Computed values

Compound & Method & Remark & ΔE$_{r}$ (each adsorbed species calculated separately) [eV] \\
\hline
the reaction Al(CH3)2I* → Al(CH3)2* + I* on Mo(111) & RPBE//rev-vdW-DF2 & this method puts whole depositions too far uphill & -0.44 \\